Calculated properties

Compound & Theory & Remark & Result \\
\hline
single Cu adatom on the Mo(110) surface alloy with 25 at.% Au in the outermost layer & transition-state theory on RPBE with r²SCAN+rVV10's prefactor & not checked against measurements; the added element's arrangement is assumed; the prefactor is assumed, and may be tenfold off & rate per path of exchange with a surface atom (25 °C) 110000 s⁻¹; rate per path of exchange with a surface atom (100 °C) 3.2e+06 s⁻¹; rate per path of exchange with a surface atom (250 °C) 1.5e+08 s⁻¹; rate per path of exchange with a surface atom (400 °C) 1.3e+09 s⁻¹ \\
single Ru adatom on the Co(0001) surface alloy with 25 at.% Ag in the outermost layer & transition-state theory on RPBE & not checked against measurements; the added element's arrangement is assumed; the prefactor is assumed, and may be tenfold off & rate per path of exchange with a surface atom (25 °C) 9.6e-09 s⁻¹; rate per path of exchange with a surface atom (100 °C) 0.00013 s⁻¹; rate per path of exchange with a surface atom (250 °C) 6.4 s⁻¹; rate per path of exchange with a surface atom (400 °C) 2600 s⁻¹ \\
a single Mo adatom on Ta(110) with Pt in a quarter of its top layer & transition-state theory on PBEsol with r²SCAN+rVV10's prefactor & not checked against measurements; the added element's arrangement is assumed; the prefactor is assumed, and may be tenfold off & rate per path of exchange with a surface atom (25 °C) 2e-09 s⁻¹; rate per path of exchange with a surface atom (100 °C) 4.4e-05 s⁻¹; rate per path of exchange with a surface atom (250 °C) 3.8 s⁻¹; rate per path of exchange with a surface atom (400 °C) 2100 s⁻¹ \\
individual W ad-atom on W(110) whose topmost layer has one in four atoms replaced by Ga & transition-state theory on PBEsol with r²SCAN+rVV10's prefactor & not checked against measurements; the added element's arrangement is assumed; the prefactor is assumed, and may be tenfold off & rate per path of exchange with a surface atom (25 °C) 4.6e-16 s⁻¹; rate per path of exchange with a surface atom (100 °C) 1.6e-10 s⁻¹; rate per path of exchange with a surface atom (250 °C) 0.00033 s⁻¹; rate per path of exchange with a surface atom (400 °C) 1.0 s⁻¹ \\
a single Co adatom on Cu(100) with Al in a quarter of its top layer & transition-state theory on RPBE with r²SCAN+rVV10's prefactor & not checked against measurements; the added element's arrangement is assumed; the prefactor is assumed, and may be tenfold off & rate per path of exchange with a surface atom (25 °C) 0.48 s⁻¹; rate per path of exchange with a surface atom (100 °C) 190 s⁻¹; rate per path of exchange with a surface atom (250 °C) 170000 s⁻¹; rate per path of exchange with a surface atom (400 °C) 7.5e+06 s⁻¹ \\
Rh adatom on Rh(100) & transition-state theory on PBEsol with r²SCAN+rVV10's prefactor & the same calculation in r2SCAN+rVV10 missed its lab check on barriers; the prefactor is assumed, and may be tenfold off & rate per path of exchange with a surface atom (25 °C) 1e-10 s⁻¹; rate per path of exchange with a surface atom (100 °C) 3.3e-06 s⁻¹; rate per path of exchange with a surface atom (250 °C) 0.45 s⁻¹; rate per path of exchange with a surface atom (400 °C) 320 s⁻¹ \\
isolated Cu adatom on Al(100) & transition-state theory on RPBE with r²SCAN+rVV10's prefactor & the same calculation in r2SCAN+rVV10 missed its lab check on barriers; the prefactor is assumed, and may be tenfold off & rate per path of exchange with a surface atom (25 °C) 6e+06 s⁻¹; rate per path of exchange with a surface atom (100 °C) 9.2e+07 s⁻¹; rate per path of exchange with a surface atom (250 °C) 2.1e+09 s⁻¹; rate per path of exchange with a surface atom (400 °C) 1.2e+10 s⁻¹ \\
isolated Mo adatom on Ir(110) & transition-state theory on r²SCAN+rVV10 with PBEsol's prefactor & this method missed its lab check on barriers; the program warned about an electronic state; the slab's magnetism may be an artefact; the prefactor is assumed, and may be tenfold off & rate per path of exchange with a surface atom (25 °C) 0.0015 s⁻¹; rate per path of exchange with a surface atom (100 °C) 1.6 s⁻¹; rate per path of exchange with a surface atom (250 °C) 4400 s⁻¹; rate per path of exchange with a surface atom (400 °C) 360000 s⁻¹ \\
Pd adatom on Pd(100) & transition-state theory on r²SCAN+rVV10 with PBEsol's prefactor & this method missed its lab check on barriers; the slab's magnetism may be an artefact; the prefactor is assumed, and may be tenfold off & rate per path of exchange with a surface atom (25 °C) 3.4e-05 s⁻¹; rate per path of exchange with a surface atom (100 °C) 0.086 s⁻¹; rate per path of exchange with a surface atom (250 °C) 650 s⁻¹; rate per path of exchange with a surface atom (400 °C) 91000 s⁻¹ \\
single W adatom on the Ru(0001) surface alloy with 25 at.% Sn in the outermost layer & transition-state theory on RPBE with PBEsol's prefactor & not checked against measurements; the added element's arrangement is assumed; the prefactor is assumed, and may be tenfold off & rate per path of exchange with a surface atom (25 °C) 4.4e-19 s⁻¹; rate per path of exchange with a surface atom (100 °C) 6.9e-13 s⁻¹; rate per path of exchange with a surface atom (250 °C) 7.9e-06 s⁻¹; rate per path of exchange with a surface atom (400 °C) 0.064 s⁻¹ \\
a single Mo adatom on Ag(110) & transition-state theory on RPBE with r²SCAN+rVV10's prefactor & the same calculation in r2SCAN+rVV10 missed its lab check on barriers; the adatom is metastable, as it's lower once it enters or rearranges the surface; the prefactor is assumed, and may be tenfold off; only a scale, as the barrier is under 3 kT & rate per path of exchange with a surface atom (400 °C) 3.1e+11 s⁻¹ \\
isolated Ru adatom on Pt(100) & transition-state theory on r²SCAN+rVV10 & this method missed its lab check on barriers; the prefactor is assumed, and may be tenfold off & rate per path of exchange with a surface atom (25 °C) 590000 s⁻¹; rate per path of exchange with a surface atom (100 °C) 1.3e+07 s⁻¹; rate per path of exchange with a surface atom (250 °C) 4.6e+08 s⁻¹; rate per path of exchange with a surface atom (400 °C) 3.3e+09 s⁻¹ \\